- interstitial H near the interface of GeO2 on Ge(111), 1.5 Å into the amorphous GeO2 from interface 1, bonded to 1 O at charge +1, bonded to 1 O at charge -1: TASK (remark: one site in one model; shallow levels aren't counted; the H stays a proton, with its electrons on the stack's own atoms) stable charge with the Fermi level at the VBM of Ge 1 e, stable charge with the Fermi level at the CBM of Ge -1 e
- undercoordinated Ge site (one dangling bond, three bonds to Ge) occupied by B instead of Ge near the interface between a film of HfO2 and its Ge(001) substrate, at a depth of 0.6 Å in Ge, measured from interface 2 between its lower (001) face and HfO2: TASK (remark: one site in one model; shallow levels aren't counted) stable charge with the Fermi level at the VBM of Ge 0.00 e, stable charge with the Fermi level at the CBM of Ge -1 e